Computed values

DFT-PBEsol gives a sheet of Cs2O an average two-dimensional elastic modulus E2D of 13.89 N/m. DFT-PBE predicts that a nanosheet of ordered InTe0.5Se0.5 has an average two-dimensional elastic modulus E2D of 41.45 N/m. DFT-PBEsol predicts that a sheet of Ge4NBr4Cl has an average two-dimensional elastic modulus E2D of 9.31 N/m. revPBE predicts that a sheet of TlGaSSe has an average two-dimensional elastic modulus E2D of 46.10 N/m. DFT-PBE predicts that a nanosheet of BiSbSe4Sn has an average two-dimensional elastic modulus E2D of 80.72 N/m. MACE-MPA-0 (machine-learned potential) gives a nanosheet of MoO2 an average two-dimensional elastic modulus E2D of 81.02 N/m. DFT (r2SCAN) gives a sheet of InTe an average two-dimensional elastic modulus E2D of 45.00 N/m. rVV10 predicts that a sheet of MoTe2 has an average two-dimensional elastic modulus E2D of 73.89 N/m. DFT-PBE predicts that a nanosheet of PbS has an average two-dimensional elastic modulus E2D of 19.16 N/m. DFT-PBEsol predicts that a nanosheet of Cl2Mn (remark: not the ground state) has an average two-dimensional elastic modulus E2D of 32.90 N/m and a largest local spin magnetic moment μ_spin of 4.327 μ_B. rSCAN predicts that a nanosheet of MoSe2 has an average two-dimensional elastic modulus E2D of 110.5 N/m. DFT-PBEsol gives a nanosheet of ordered Sn0.5Ge0.5Se an average two-dimensional elastic modulus E2D of 38.17 N/m. GFN1-xTB (tight binding) predicts that a nanosheet of PtSe2 has an average two-dimensional elastic modulus E2D of 46.34 N/m. PET-OMat-S (machine-learned potential) gives a sheet of InSe an average two-dimensional elastic modulus E2D of 42.68 N/m. DFT (r2SCAN) predicts that a nanosheet of CsF has an average two-dimensional elastic modulus E2D of 24.13 N/m. PBEsol+D3(BJ) predicts that a sheet of Sb has an average two-dimensional elastic modulus E2D of 40.26 N/m.